DFT results

compound & space group & case & theory & remark & result \\
\hline
reaction SnH$_2$(CF$_3$)(g) + e⁻ → SnH$_2$(g) + CF$_3$⁺(g) + 2e⁻ & - & - & PBE0-D3(BJ)//ωB97X-D3(BJ) & not checked against measurements & thermochemical threshold at 0 K 10.70 eV \\
Si(111):H (1 H per top Si) & - & etch step (*Si)GeH2F + HF(g) + H2O(g) → *SiH + GeH2F2(g) + H2O(g) (HF breaking the last Ge-Si back bond, with H2O as the proton's relay), A$_{cell}$ = 1.15 nm² & HSE06-D3(BJ)//r2SCAN+rVV10 with a ωB97M-V cluster correction & r2SCAN+rVV10 missed its lab check on barriers & activation energy from the adsorbed state 2.21 eV; transition-state energy relative to the separated reactants 1.35 eV; ΔE‡_rev (adsorbed products → TS) 1.97 eV \\
bare MgO(100) & - & etch step HBr(g) → Br (on 1 Mg) + H (on 1 O) (HBr splitting its H-Br bond, starting over Mg and O), 1.41 nm² cell & ωB97M-V//r2SCAN+rVV10 & not checked against measurements & reaction energy ΔE$_r$ from the isolated reactants to the product -1.45 eV \\
amorphous HfO$_2$ surface bearing 6.7 OH groups per nm² & - & reaction Hf(NMe2)4 → HfC8H24N4(H)* (in which the surface's O-H bond parts, with what it took from the surface in brackets; Hf(NMe2)4 = tetrakis(dimethylamido)hafnium) at a full inhibitor layer of chlorotrimethylsilane (bound by SiMe3Cl + H* → SiC3H9* + HCl; 2.5 per nm²), in-plane cell area 1.19 nm² & HSE06-D3(BJ)//r2SCAN+rVV10 & not checked against measurements; one patch of a glass that a learned potential made & transition-state energy relative to the separated reactants -0.50 eV; activation barrier from the adsorbed state 0.53 eV; change in transition-state energy due to the inhibitor (inhibited − uninhibited, most favorable site on each) 1.98 eV \\
In-Ga-Zn oxide (amorphous, 4:2:3 metal atomic ratio) & - & In atom (bonded to 5 O; to 6 O without the defect; 2.49 Å from the defect) at an O vacancy holding two H (charge 0; as two H on metals; the missing O was bonded to 3 In and 1 Zn; nearest metals Zn at 2.1 Å, In at 2.2 Å, In at 2.3 Å, In at 2.5 Å and Zn at 3.1 Å) & HSE06 on r2SCAN geometries & such values missed their lab check, which had only other elements; a learned potential made the glass & C_Q (e²qQ/h) of ¹¹⁵In 367 MHz \\
single gas-phase pair of neutral Cu and Pt atoms & - & lowest-energy electronic solution found, vs. two non-interacting atoms & scalar-relativistic CCSD(T) & not checked against measurements & energy relative to the separated atoms at R = 0.9 Å 267.2 eV \\
beta-Si$_3$N$_4$ & - & Ir in an interstitial position (Ir$_{\mathrm{i}}$), ground-state structure at each charge state q & HSE06 hybrid DFT & the supercell may bias an open shell's anisotropy; not checked against measurements & thermodynamic transition level ε(+1/0) relative to the valence band maximum at a hydrostatic volumetric strain of -1.5% 3.156 eV; thermodynamic transition level ε(+1/0) relative to the valence band maximum at a hydrostatic volumetric strain of +1.5% 3.099 eV; Fermi level above E$_V$ at which the stable charge state changes between +1 and 0, with -2% biaxial strain in the (001) plane 3.106 eV; Fermi level above E$_V$ at which the stable charge state changes between +1 and 0, with +2% biaxial strain in the (001) plane 3.099 eV; thermodynamic transition level (+1/0) relative to the valence band maximum, uniaxial stress along [100] giving -1% strain, energetically preferred orientation 3.110 eV; thermodynamic transition level (+1/0) relative to the valence band maximum, uniaxial stress along [100] giving +1% strain, energetically preferred orientation 3.118 eV \\
tetragonal (P42/nmc) Hf$_{0.5}$Zr$_{0.5}$O$_2$ co-doped with Al on 3.12% and Sc on 3.12% of the cation sites, with compensating vacancies on 1.56% of the O sites & - & fully relaxed, single Hf$_{15}$Zr$_{15}$AlScO$_{63}$ SQS & r2SCAN+rVV10 & the tetragonal cell is distorted, and is tetragonal only on average & density (ρ) 8.019 g/cc; effective phonon frequency of the polar modes 229 cm^-1 \\
(101) face of alpha-cristobalite SiO$_2$ carrying 4.9 hydroxyls per square nanometre as single silanols & - & C atom (in C12H15HfS; bonded to H, 2 C and Hf; one of 8 alike) of the adsorbed product of the step O-Hf(MeCp)2(OMe)* + H2S → O-Hf(MeCp)2(SH)* + MeOH (earlier: Hf(MeCp)2Me(OMe) binds at O-H and loses Me as CH4), adsorbate coverage of 0.61 per nm² & PBEsol ΔSCF on r2SCAN+rVV10 geometries & its lab check passed, but had no case like this; the product may have lower forms & C 1s BE (vs. E$_{vac}$ of the adsorbate-free surface, one-point calibration to experiment) 290.24 eV \\
gaseous BiF & - & name: bismuth monofluoride & ωB97M-V//ωB97X-D3(BJ) & - & Bi 6p AO contribution to the excess-electron MO (optimized anion) 95 %; r$_{rms}$ (added-electron orbital, anion at its optimized geometry) 2.0 Å \\
low-density a-InGaZnO$_4$ (4.75 g/cm³) with interstitial O & - & site hosting a peroxide (O₂²⁻) unit at defect charge 0, one O lying 2.17 and 2.25 Å from two In atoms, the other 2.09 Å from Zn and 2.16 Å from In & r2SCAN meta-GGA & a learned potential made the glass; not checked against measurements, and a related check on crystals missed; a single hole may be bound too weakly; one site in one model; includes a lasting rearrangement of the glass & E$_c$ − ε(0/-1) 0.71 eV; E$_c$ − ε(-1/-2) 1.06 eV; acceptor ionization energy (0/-1) 0.90 eV; ε(-1/-2) − E$_v$ 0.55 eV \\
one F atom on free-standing monolayer h-BN with a four-atom hole (one N and its three neighbours) whose 6 rim atoms are replaced by O & - & - & rev-vdW-DF2 on r2SCAN+rVV10 geometries & r2SCAN+rVV10 missed the one such barrier measured; partly strain, at r2SCAN+rVV10's lattice constant & E$_a$ for sheet penetration from the landing site 1.99 eV; energy at the permeation saddle point (free-atom limit taken as zero) -0.20 eV; energy relative to ½ F2 (at the transition state for passing through) 0.98 eV; energy relative to an adatom on the pristine sheet (at the transition state for passing through) 1.89 eV \\
gas-phase reaction HiPr-amd → CH3CH(CH3)NHC(CH3)NCHCH3 + CH3 & - & HiPr-amd: N,N'-diisopropylacetamidine & rev-vdW-DF2//PBE0-D3(BJ) & not checked against measurements & heat of reaction, ΔH, at 298 K 294.5 kJ/mol \\
C1 Ta1 & Fm$\bar{3}$m & Ni in an interstitial position (Ni$_{\mathrm{i}}$) & RPBE on r2SCAN geometries & not checked against measurements & E$_{sol}$(Ni) vs. bulk Ni 4.67 eV \\
carbon-doped oxide (SiCOH) with two CH3 for every three Si (amorphous Si$_{27}$C$_{18}$O$_{45}$H$_{54}$ model) & - & reaction Si-CH3 + NH3 → Si-NH2 + CH4 of one molecule with one Si-CH3 bond, final state of the reaction at one representative bond, initial d(Si–C) = 1.83 Å, attacked Si bound to 3 O + 1 C, leaving C to 3 H + 1 Si, initial angles to the bond at C = 108°, 111°, 113° & r2SCAN+rVV10 & the glass is a bond-switching model & Bader charge on Si at the site of attack 3.23 e; Bader charge of the molecule-derived N -1.65 e \\
Br$_2$ on a distorted clean cubic TaN(100) surface & - & coverage 0.65 per nm², reacted: split into 2 × Br (on Ta), 1 Br-Br bond opened & vdW-DF2 & the thin slab distorts; the surface is metastable, as it has a lower form & shortest Br(adsorbate)-Ta(surface) bond length 2.60 Å \\
amorphous Si2N2O with 1.7 NH2, 3.4 OH and 3.4 NH per nm² & - & methylsilane adsorbed, 1.18 nm² cell & transition-state theory on ωB97M-V//r2SCAN+rVV10 & not checked against measurements; one patch of a glass that a learned potential made; the slab has a lower form & Arrhenius activation energy E$_a$,des for desorption of the intact molecule, T = 250 °C 0.33 eV; log10 of the molecular desorption rate constant in s⁻¹ at 150 °C 11.1; log10 of the molecular desorption rate constant in s⁻¹ at 250 °C 11.9; log10 of the molecular desorption rate constant in s⁻¹ at 350 °C 12.4; log10 of the molecular desorption rate constant in s⁻¹ at 450 °C 12.7 \\
Ca1 Si1 & Cmcm & native Ca interstitial (Ca$_{\mathrm{i}}$) & RPBE + transition-state theory with r2SCAN vibrations & the same calculation in r2SCAN missed its lab check on diffusion in compounds; a lower path may exist & base-10 logarithm of the b-axis defect diffusivity in cm²/s at 300 °C -11.6 \\
O vacancy near the amorphous Al$_2$O$_3$/amorphous In$_3$GaZn$_2$O$_8$ interface & - & 2.1 Å into the amorphous Al2O3 from interface 2, total charge +1, reaction: H in the O vacancy → the vacancy + H on a nearby anion & r2SCAN + transition-state theory with a kT/h prefactor & one path at one site in one model; not checked against measurements & decadic logarithm of the forward rate constant in 1/s, corrected for zero-point energy, at 125 °C -25.5; decadic logarithm of the forward rate constant in 1/s, corrected for zero-point energy, at 400 °C -9.6 \\
amorphous In-Ga-O with In:Ga = 1:2 & - & In atom (bonded to 6 O; 2.95 Å from the defect) at interstitial H (charge +1; as a hydroxyl; nearest metals Ga at 2.4 Å, Ga at 2.5 Å, In at 2.6 Å, In at 2.9 Å and In at 3.1 Å) & r2SCAN meta-GGA & such values missed their lab check, which had only other elements; a learned potential made the glass & C_Q (e²qQ/h) of ¹¹⁵In -134 MHz; EFG asymmetry parameter η 0.84 \\
perovskite cell of 8 SrHfO$_3$ units with 1 of its hafnium atoms replaced by silicon & - & single-domain R$\bar{3}$ phase at 0 K, strain fixed at the stress-free geometry, pseudocubic a ≤ b ≤ c & r2SCAN+rVV10 with PBEsol's Born charges and ε∞ & this method missed its lab check & lowest principal static dielectric constant 29.1; middle eigenvalue of the static dielectric tensor 29.1; max. principal static k-value 44.8 \\
gaseous SiMe2(NCO) & - & name: (isocyanato)dimethylsilicon & binary-encounter-Bethe (BEB) theory on Hartree-Fock orbitals with an ωB97M-V threshold & not checked against measurements & electron-impact TICS at 50 eV 11.8 Å²; electron-impact TICS at 70 eV 12.7 Å²; electron-impact TICS at 100 eV 12.5 Å²; electron-impact TICS at 200 eV 10.0 Å²; electron-impact TICS at 500 eV 5.95 Å²; electron-impact TICS at 1000 eV 3.62 Å² \\
Al1 Ni1 & Pm$\bar{3}$m & uniaxial tension along [111] superimposed on a constant hydrostatic pressure of 8 GPa, other stress components relaxed, stress and strain relative to the hydrostatic state & DFT (PBEsol) & past the first instability in r2SCAN & true tensile stress at 30% strain 27.9 GPa; true tensile stress at 32.5% strain 27.4 GPa \\
Mo segregant at the Σ11 (113)[1$\bar{1}$0] STGB in fcc Rh & - & solute coverage of one atom per 0.84 nm² & DFT (PBEsol) & only its sign in r2SCAN was checked against measurements & Rice-Wang strengthening energy per solute atom (positive = strengthening, negative = embrittling), solute left at its as-cleaved site 0.11 eV \\